DFT results

Crystal	Symmetry	System	Method	Remark	Result	experiment
pristine GaN(10-10)	-	band of the antisymmetric C-H stretch of CH3 bonded to N (4 modes per cell) at the reacting site after the step SiMe3(NMe2) → SiMe3* + NMe2*, 1.0 nm² cell	r²SCAN+rVV10	the product may have lower forms	harmonic wavenumber of the band's lowest mode 2965 cm-1; harmonic wavenumber of the band's highest mode 2989 cm-1	-
amorphous In-Ga-Zn oxide (In:Ga:Zn = 3:2:1)	-	O atom (bonded to 2 In and 1 Ga at 1.85 to 2.19 Å), defect-free, quenched sample 6	LAK on r²SCAN geometries	such values missed their lab check; a learned potential made the glass	quadrupole coupling C_Q of ¹⁷O 4.45 MHz	-
bare Mo(110) surface	-	band of the antisymmetric Mo-C stretch of C bonded to three Mo and O (mixed with the skeletal bend at C bonded to three Mo and O; one mode per cell) at the reacting site after the step CoCp(CO)2 → Co(C5H5)(CO)* + CO*, 1.1 nm² cell	rev-vdW-DF2	the product may have lower forms	mean length of the stretching bonds 2.307 Å	-
Ga dangling bond (backed by three N) with added OH near the interface of SiO2 on GaN(1-100)	-	0.6 Å into the GaN from interface 1	hybrid DFT (HSE06)	one site in one model; its depth differs with its charge	net spin moment (charge state +1) 1 μB; largest Hirshfeld spin of one atom, on O (charge state +1) 0.61 μB	-
PtAl2	Fm-3m	free-standing 0.79 nm thick (100) film, 5 atomic layers, both faces Al-terminated, 300 K, current along [001]	PBEsol + non-self-consistent spin-orbit coupling on rescaled r²SCAN geometries	not checked against measurements	ballistic conductance per width (Fermi level shifted by -0.2 eV) 6.96 G₀/nm; ballistic conductance per width (Fermi level shifted by -0.1 eV) 6.96 G₀/nm; ballistic conductance per width (Fermi level shifted by +0.1 eV) 7.00 G₀/nm; ballistic conductance per width (Fermi level shifted by +0.2 eV) 6.90 G₀/nm	-
amorphous In-Ga-Zn oxide (In:Ga:Zn = 3:1:2)	-	O atom (neighbours Zn at 1.93 Å (which has 5 O), In at 2.12 Å (5 O), In at 2.14 Å (6 O), In at 2.36 Å (6 O)), defect-free, quenched sample 7, 1 eV broadening, energy scale calibrated to ZnO's measured peak	r²SCAN with a full core hole	not checked against measurements; a learned potential made the glass	peak cross-section of the O K-edge absorption (1st of 3 peaks) 1.00 Mb; peak cross-section of the O K-edge absorption (2nd of 3 peaks) 0.68 Mb; peak cross-section of the O K-edge absorption (3rd of 3 peaks) 0.84 Mb	-
m-hafnium oxide	-	hafnium-site indium paired with hafnium-site zirconium (In_Hf–Zr_Hf), charge -1, atom: In with 7 O at 2.10 to 2.39 Å, part of the defect	HSE06 ΔSCF on r²SCAN geometries	such values missed their lab check, which had only other elements	core-level In 3d binding-energy shift (relative to In on Hf's site at charge -1) 0.02 eV	-
CoSi2	Fm-3m	(211) surface, fluorite-type structure, 16.3 Å slab, relaxed in the 1×1 cell, cut between atomic planes 1.08 Å apart, with Co and Si outermost on both sides	DFT (r2SCAN)	-	work function 4.79 eV	CoSi2 (Fm-3m): work function 4.62 eV (polycrystal)